Calculated properties

ordered Ga₀.₅Al₀.₅Sb₀.₅As₀.₅ (space group R3m, No. 160), point defect S(As); a hydrogen-like model (on r2SCAN+rVV10's band mass) (remark: a hydrogen-like estimate); HSE06 depth of the defect's deepest level from the nearer band edge 0.01 eV; EC − ED for S (HSE06) 0.01 eV
Ba₄Tb₈Rh₁₄Ir₉ (space group P2/m, No. 10); r²SCAN; modulus of rigidity (G) 45 GPa; tensile modulus 119 GPa